DFT results

Task: estimate the r²SCAN on a learned potential's paths result for Li migration by the vacancy mechanism in Li4Ta3NbO12 [R3] (charge: 1, path: the easiest).
Answer: barrier height for migration 1.30 eV

Task: estimate the r²SCAN on a learned potential's paths result for vacancy-mediated O self-diffusion in Ba2InAlO5 [No. 194] (ion charge: -2, path: the easiest).
Answer: barrier height for migration 0.55 eV

Task: estimate the CCSD(T) embedded in RPA+ result for migration of the Al interstitial in 3C-silicon carbide (q=+3) (remark: this method missed its lab check).
Answer: 3D migration barrier 3.11 eV

Task: estimate the HSE06 hybrid DFT result for migration of the Li interstitial in zinc-blende aluminum arsenide (q=+1).
Answer: 3D migration barrier 0.67 eV

Task: estimate the r2SCAN meta-GGA result for migration of the Sn interstitial in rhombohedral yttrium oxyfluoride (q=0) (remark: The r2SCAN search in the smaller supercell gave a path whose top lies 0.5 eV above this path's highest saddle in that same cell; In r2SCAN another form that isn't compact lies up to 0.6 eV below the one that the barrier counts from; In r2SCAN the search met a form with two or more host atoms on other elements' sites, 2.4 eV under the path's top; The lowest form's or the saddle's largest moves, in the smaller cell and then in HSE06, add up to over 0.8 Å, so HSE06's value is less sure).
Answer: Em in the (0 0 1) plane 0.95 eV and upper limit of the migration energy for three-dimensional diffusion 1.91 eV

Task: estimate the HSE06 on a learned potential's paths result for vacancy-mediated Mg self-diffusion in Mg3CdTe4 [No. 215] (ion charge: 2, path: the easiest).
Answer: barrier height for migration 0.81 eV

Q: What does RPA+ on HSE06's orbitals give for Ar migration by the interstitial mechanism in SnO2 (rutile, charge 0) (remark: this method missed its lab check)?
A: The activation energy for migration along [0 0 1] is 0.22 eV.

Task: estimate the r2SCAN meta-GGA result for migration of the Si interstitial in polar orthorhombic hafnium oxide (q=0) (remark: this method missed its lab check).
Answer: activation energy for migration along [0 0 1] 1.42 eV

Q: What does r2SCAN meta-GGA give for migration of the N interstitial in zinc-blende gallium arsenide (q=0, unpaired electrons: 1)?
A: The 3D migration barrier is 1.20 eV.

Q: What does HSE06 hybrid DFT give for migration of the Ga interstitial in zinc-blende boron nitride (q=+1) (remark: this method missed its lab check)?
A: The 3D migration barrier is 5.46 eV.

Task: estimate the r2SCAN meta-GGA result for migration of the Li interstitial in corundum alumina (q=+1) (remark: this method missed its lab check).
Answer: Em in the (0 0 1) plane 2.60 eV

Task: estimate the HSE06 on a learned potential's paths result for vacancy-mediated Cd self-diffusion in tetragonal cadmium diphosphide (ion charge: 2, path: the easiest).
Answer: barrier height for migration 0.75 eV

Task: estimate the HSE06 hybrid DFT result for migration of the F_N–V_N pair in wurtzite gallium nitride (q=+3) (remark: The guest and the vacancy have formal charges of one sign, so they may repel, and be kept together only by the definition).
Answer: Em in the (0 0 1) plane 3.42 eV and energy of the highest-lying transition state in which the impurity atom moves 3.22 eV

Task: estimate the HSE06 on a learned potential's paths result for migration of the Cd interstitial in CdGa2SnAs4 [No. 121] (ion charge: 2, path: the easiest).
Answer: barrier height for migration 0.49 eV

Task: estimate the r2SCAN meta-GGA result for migration of the Ta_Ge–V_Ge pair in rutile germanium dioxide (q=-3).
Answer: migration barrier Em in the [0 0 1] direction 4.17 eV, energy of the highest-lying transition state in which the impurity atom moves 3.48 eV and upper limit of the migration energy for three-dimensional diffusion 4.46 eV

Task: estimate the HSE06 hybrid DFT result for migration of the Ga interstitial in bulk 2H-tungsten diselenide (q=+1) (remark: r2SCAN's barrier changed by -0.13 eV from the smaller supercell to the larger, so it may not be converged in the cell's size).
Answer: Em in the (0 0 1) plane 1.36 eV